Simulation summary

formula; system; theory; remark; result
an O vacancy near the interface of amorphous HfO2 on amorphous InGaZn4O7; 4.0 Å into the amorphous InGaZn4O7 from interface 2, at a site bonded to 1 Ga + 2 Zn; HSE06; "one site in one model; includes a wider rearrangement of the stack; not converged with the cell's size; a lower structure may be missing; this method missed its lab check"; effective correlation energy U for defect charge q = +1 -1.01 eV
V-for-W substitution in freestanding monolayer 2H-WS₂; -; HSE06; "a hybrid suits the metal reservoir poorly; a lower bound, as the guest's own compounds aren't counted; not checked against measurements"; "E_form of the neutral defect, W-rich, V reference: bcc bulk 0.04 eV; E_form of the neutral defect, S-rich, V reference: bcc bulk -2.71 eV"
gaseous InCl2(NEt2); name: dichloro(diethylamido)indium; PBE0-D3(BJ)//ωB97X-D3(BJ); not checked against measurements; "ionisation energy (vertical) 8.22 eV; vertical electron affinity (VEA) 0.40 eV; adiabatic electron affinity 1.79 eV; vertical electron detachment energy of the anion 2.59 eV"
H₂ on F-precovered Ir(111) (7.8 F/nm²); slab area 1.03 × 10⁻¹⁴ cm² per cell; rev-vdW-DF2; an adsorbed state may be short-lived; "shortest adsorbate-to-substrate H–Ir bond distance 1.72 Å; intra-adsorbate H–H bond length 0.92 Å"
the gas-phase dissociative ionization e⁻ + MgCl(OMe) → Mg(OMe) + Cl⁺ + 2 e⁻; -; ωB97M-V//ωB97X-D3(BJ); not checked against measurements; thermochemical threshold at 0 K 17.86 eV
amorphous oxide of In and Ga in the atomic ratio 3:1; O atom (bonded to 4 Ga at 1.91 to 2.05 Å), undefected host, quenched structure no. 1; HSE06 on r2SCAN geometries; "such values missed their lab check; a learned potential made the glass"; electric quadrupole coupling constant C_Q of the O-17 nucleus 2.68 MHz
an isolated pair of neutral Ca and Mo atoms; lowest electronic state found, positive if the Mo end is positive; scalar-relativistic r2SCAN; -; "μ(R = 0.25 Å) 2.04 D; μ(R = 0.3 Å) 0.96 D; μ(R = 0.35 Å) -1.67 D; μ(R = 0.4 Å) -1.43 D; μ(R = 0.45 Å) 1.08 D; μ(R = 0.5 Å) 1.45 D"
Rh(CO)₄ on CO-precovered Rh(111) (4.0 CO/nm²); slab area 1.01 × 10⁻¹⁴ cm² per cell; rev-vdW-DF2; a ligand is bound by another atom than usual; "shortest adsorbate-surface Rh-Rh bond length 2.72 Å; shortest adsorbate-to-substrate C–Rh bond distance 1.98 Å; intra-adsorbate Rh–O bond length 2.32 Å; longest C–O bond in the adsorbed species 1.22 Å; longest Rh–C bond in the adsorbed species 2.05 Å"
baddeleyite (ZrO₂); N dopant on an O site neighboring an O vacancy, charge +1, on the O site with 3 Zr at 2.05 to 2.16 Å and the O site with 4 Zr at 2.15 to 2.27 Å, atom: N with 4 Zr at 2.08 to 2.30 Å and 1 O at 2.67 Å, part of the defect; PBEsol ΔSCF on r2SCAN geometries; such values missed their lab check; N 1s XPS chemical shift vs. N on the O site (q = -1) 0.75 eV
H/Si(110) surface, H-covered everywhere but the reaction site; reaction GeH3Cl(g) → GeH3* + Cl* (dissociative adsorption) at two bonded surface atoms (bare Si and bare Si), slab model with a 1.25 nm² lateral cell; transition-state theory on rev-vdW-DF2//r2SCAN+rVV10; r2SCAN+rVV10 missed its lab check on barriers; "log10 of the rate in s⁻¹ per unoccupied site for gas-phase reactant at 1 Torr crossing the barrier at 400 °C 4.0; log10 of the rate in s⁻¹ per unoccupied site for gas-phase reactant at 1 Torr crossing the barrier at 600 °C 3.5; log10 of the rate in s⁻¹ per unoccupied site for gas-phase reactant at 1 Torr crossing the barrier at 800 °C 3.2; log10 of the rate in s⁻¹ per unoccupied site for gas-phase reactant at 1 Torr crossing the barrier at 1000 °C 3.0; log10 of the rate constant in s⁻¹ from the adsorbed state at 400 °C 11.7; log10 of the rate constant in s⁻¹ from the adsorbed state at 600 °C 11.8"
N vacancy near the interface of SiO₂ on the polar faces of GaN; depth 3.9 Å in GaN, interface 1 = Ga-polar (0001) GaN meeting SiO₂, 4 Ga nearest neighbours; HSE06; "one site in one model; a metastable level; not converged with the cell's size; this method missed its lab check"; "Franck–Condon (vertical) charge transition level, +3 → +2, above the GaN valence band edge 1.52 eV; relaxation energy after the vertical transition from charge +3 to +2 0.95 eV; Franck–Condon (vertical) charge transition level, +2 → +3, above the GaN valence band edge -0.34 eV; relaxation energy after the vertical transition from charge +2 to +3 0.91 eV; ΔQ (+3/+2) 4.1 amu^½ Å"
the reaction Ru(cyclo[CCHCHCHCH])(Cp)* → Ru(Cp)* + cyclo[CCHCHCHCH]* on Ru(0001); -; RPBE//rev-vdW-DF2; -; E_a from the adsorbed reactant 0.75 eV
aqueous cleavage of the Si-O bond of Si(OH)-O at a bridgehead of the cage Si(OSiH2O)3SiH (a cluster model of SiO2) by water; 3 additional explicit water molecules, pure water, associative mechanism; B3LYP-D4/C-PCM; this method missed its lab check; G(top) − G(bottom) at 25 °C for the two points that set the ωB97M-V barrier 98.3 kJ mol⁻¹
gaseous GaCl2(NH2); name: amidodichlorogallium; ωB97M-V without VV10//ωB97X-D3(BJ); not checked against measurements; orientationally averaged static electronic polarizability 9.50 Å^3
rocksalt-structured GaN with 33.3% of its cation sites taken by Mg and 16.7% by Nb; fully relaxed Ga₂₄Mg₁₆Nb₈N₄₈ supercell, one special quasi-random structure; r2SCAN; the same calculation in HSE06 missed its lab check; calculated bandgap (counting any defect levels) 1.7 eV
adsorbate-free Pt (111) facet; "C atom (in C10H9Ru; bonded to 2 C and Ru, and to Pt of the surface) of the adsorbed product of the step RuCp2 → C10H9Ru* + H* (RuCp2 dissociates at a C-H bond of a ring), coverage = 0.94/nm2"; RPBE ΔSCF on r2SCAN+rVV10 geometries; "not checked against measurements; the program warned about the relaxation's electronic state; the product may have lower forms"; C 1s core-level shift (CLS) referenced to C with one H, 2 C and one Ru as neighbors in the free ruthenocene molecule, with the adsorbate-free substrate's work function added -0.19 eV
polar dissociation of an isolated GeCl(OH) molecule to Ge(OH)⁺ and Cl⁻ by electron impact; -; CCSD(T)//ωB97X-D3(BJ); not checked against measurements; thermochemical threshold at 0 K 7.60 eV
first intermediate in the aqueous oxidation of the Si-Si bond of Si(OH)3-SiH3 (a cluster model of silicon) by H2O2; "2 further explicit waters, etchant at 1 mol/L, multistep oxidation; at this point: adduct"; ωB97M-V/SMD//B3LYP-D4; -; "Wiberg bond order between the central Si and the leaving Si 0.83; q_IAO(central Si) 1.53 e; IAO charge on the leaving Si 0.27 e"
In-Ga-Zn oxide (amorphous, 3:1:1 metal atomic ratio); "Ga atom (bonded to 4 O; to 5 O without the defect; 3.88 Å from the defect) at interstitial H (charge +1; as a hydroxyl; nearest metals In at 2.6 Å, Zn at 2.7 Å, In at 2.7 Å, Ga at 2.7 Å and In at 2.8 Å)"; HSE06 on r2SCAN geometries; "such values missed their lab check; a learned potential made the glass"; ⁷¹Ga NMR quadrupolar coupling parameter C_Q 20.6 MHz
adsorbate-free (111) surface of CoSi₂ with Si/Co/Si as its top three atomic layers; C atom (bonded to 2 H and 2 C) of intact adsorbed EtCOOH, coverage = 0.91/nm2; PBEsol ΔSCF on r2SCAN+rVV10 geometries; "not checked against measurements; at best metastable, as a reacted form is lower; the hole is probably overscreened in this small cell; a charge-transfer final state, so the main line may lie higher"; core-level C 1s binding-energy shift (relative to C bonded to 2 H and 2 C in gaseous EtCOOH, after adding the adsorbate-free surface's work function) -0.16 eV
HfO₂ (polar orthorhombic Pca2₁) doped with Zn on 9.38% of the cation sublattice and charge-balanced by vacancies on 4.69% of O sites; fully relaxed Hf₂₉Zn₃O₆₁ supercell, one special quasi-random structure; r2SCAN+rVV10; -; "Born effective charge Z* of Zn (average) 2.45 e; Born effective charge Z* of Hf (average) 5.13 e; Born effective charge Z* of O (average) -2.56 e"
reaction 3 RhCp(CO)2(g) + 8 SiH3Cl(g) → Rh3Si4(s) + 3 CpH(g) + 4 SiCl2(g) + 6 CO(g) + 21/2 H2(g); -; CCSD(T) with measured sublimation enthalpies and rev-vdW-DF2's formation energy of the solid; -; reaction enthalpy at 298 K 2.07 eV
non-crystalline Ta₂O₅ with 4.7 surface OH groups per square nanometer; "reaction C5H13O3Si* + H* → C5H14O3Si at a full inhibitor layer of trimethoxy(propyl)silane (bound by Si(nPr)(OMe)3 + H* → SiC5H13O2* + CH4O; 1.6 per nm²), 1.27 nm² of surface per supercell"; r2SCAN+rVV10; "one patch of a glass that a learned potential made; other bonds change too; the slab has a lower form"; "H–O separation at the saddle point for the bond that forms 1.43 Å; O–H separation at the saddle point for the bond that breaks 1.08 Å; O–Ta separation at the saddle point for the bond that breaks 2.57 Å; lower bound on ν_imag of the transition state 200 cm^-1; E_a(with ZPE) − E_a(without ZPE) -0.04 eV"
the first intermediate in the aqueous cleavage of the Si-O bond of Si(OH)3-OSiH3 (a cluster model of SiO2) by water; "6 further explicit waters, in pure water, associative path; at this point: adduct"; B3LYP-D4/C-PCM; -; Si–O distance to the leaving group 1.788 Å